1. EuRh3B2 (space group P6/mmm, hexagonal): r2SCAN meta-GGA ε_1 at 633 nm -0.44, imaginary part of the dielectric constant at a wavelength of 633 nm 21
2. Tl8Bi (space group I4/mmm, tetragonal): r2SCAN meta-GGA ε_1 at 633 nm -18, imaginary part of the dielectric constant at a wavelength of 633 nm 21
3. Zr3GaN (space group Cmcm, orthorhombic): r2SCAN meta-GGA ε_1 at 633 nm 3.1, imaginary part of the dielectric constant at a wavelength of 633 nm 18
4. Ca2MgZn3Sn4 (space group P-4m2, tetragonal): r2SCAN meta-GGA ε_1 at 633 nm 11, imaginary part of the dielectric constant at a wavelength of 633 nm 25
5. Mo4P3 (space group Pnma, orthorhombic): r2SCAN meta-GGA ε_1 at 633 nm 4.6, imaginary part of the dielectric constant at a wavelength of 633 nm 24
6. CaCu2Ga (space group R-3m, rhombohedral): r2SCAN meta-GGA ε_1 at 633 nm -9.6, imaginary part of the dielectric constant at a wavelength of 633 nm 5.8
7. ScPdSn (space group P-62c): r2SCAN meta-GGA ε_1 at 633 nm 7.3, imaginary part of the dielectric constant at a wavelength of 633 nm 24
8. CaMg4Pd15 (space group P4/mmm, tetragonal): r2SCAN meta-GGA ε_1 at 633 nm -3.9, imaginary part of the dielectric constant at a wavelength of 633 nm 16
9. Au2InSn (space group Pm): r2SCAN meta-GGA ε_1 at 633 nm -27, imaginary part of the dielectric constant at a wavelength of 633 nm 19
10. FeNiRh6 (space group P4/mmm, tetragonal): r2SCAN meta-GGA ε_1 at 633 nm -25, imaginary part of the dielectric constant at a wavelength of 633 nm 36
11. hcp Pb (space group P63/mmc, hexagonal): r2SCAN meta-GGA ε_1 at 633 nm -13, imaginary part of the dielectric constant at a wavelength of 633 nm 26
12. IrPd5 (space group Cmmm): r2SCAN meta-GGA ε_1 at 633 nm -23, imaginary part of the dielectric constant at a wavelength of 633 nm 24
13. Sc4Ir2Ag (space group R-3m): r2SCAN meta-GGA ε_1 at 633 nm 0.78, imaginary part of the dielectric constant at a wavelength of 633 nm 17
14. Ta8Pt (space group Fmmm, orthorhombic): r2SCAN meta-GGA ε_1 at 633 nm -7.1, imaginary part of the dielectric constant at a wavelength of 633 nm 25
15. MgZrCu (space group I4mm): r2SCAN meta-GGA ε_1 at 633 nm 0.39, imaginary part of the dielectric constant at a wavelength of 633 nm 13
16. V2Rh3Ir3 (space group Pm, monoclinic): r2SCAN meta-GGA ε_1 at 633 nm 9.9, imaginary part of the dielectric constant at a wavelength of 633 nm 61